Calculated properties

crystal & case & functional & remark & log10 of the rate constant (s⁻¹) for reaction from the adsorbed state at 300 °C & log10 of the rate constant (s⁻¹) for reaction from the adsorbed state at 400 °C \\
\hline
non-crystalline SiO2 bearing 4.1 surface OH groups per nm² & reaction O-H* + SiMe4 → O-SiMe3* + CH4 (first ligand exchange), 1.45 nm² supercell & transition-state theory on HSE06-D3(BJ)//r2SCAN+rVV10 with a ωB97M-V cluster correction & r2SCAN+rVV10 missed its lab check on barriers; one patch of a glass that a learned potential made; the reference surface relaxed to a lower form & -1.0 & 1.2 \\